Computed values

r²SCAN+rVV10 gives Nb2CdC (R-3m, No. 166) a formation energy from the elements of -0.40 eV per atom.
HSE06 predicts that NiCoO2 (R-3m) has a formation energy from the elements of -1.47 eV per atom.
r²SCAN+rVV10 gives LiTe3 (I4/mmm, No. 139) a formation energy from the elements of -0.38 eV per atom.
r²SCAN+rVV10 gives RbGeI3 (Cc) a formation energy from the elements of -0.88 eV per atom.
r2SCAN predicts that TiO(SeO4) (P21/c) has a formation energy from the elements of -1.73 eV per atom.
r2SCAN gives ZnTeO3 (zinc tellurite) (P6_3, No. 173) a formation energy from the elements of -1.27 eV per atom. Experimentally, ZnTeO3 (Pbca) has a formation enthalpy of -717.4 kJ/mol (crystalline).
r2SCAN predicts that TiP-type HfAs has a formation energy from the elements of -1.16 eV per atom.
r2SCAN gives LaHCl (P4/nmm, No. 129) a formation energy from the elements of -1.53 eV per atom.
r²SCAN+rVV10 gives LiCu3HfTe4 (P-43m, No. 215) a formation energy from the elements of -0.52 eV per atom.
r2SCAN gives ThSnS (I4/mmm, No. 139) a formation energy from the elements of -1.50 eV per atom.
HSE06 predicts that rock-salt scandium arsenide (Fm-3m, No. 225) has a formation energy from the elements of -1.56 eV per atom. Experimentally, ScAs (Fm-3m) has a formation enthalpy of -272.7 kJ/mol (NaCl type, 298 K).
rev-vdW-DF2 gives LaGeI (R-3m, No. 166) a formation energy from the elements of -1.15 eV per atom.
r2SCAN gives LiCu2 (I4/mmm, No. 139) a formation energy from the elements of 0.02 eV per atom.
r2SCAN predicts that LaNiAsN (P4/nmm, No. 129) has a formation energy from the elements of -0.82 eV per atom.
r2SCAN predicts that CsNaHfF6 (F-43m) has a formation energy from the elements of -3.66 eV per atom.
r2SCAN predicts that HfZrZnN (Cmcm, No. 63) has a formation energy from the elements of -1.10 eV per atom.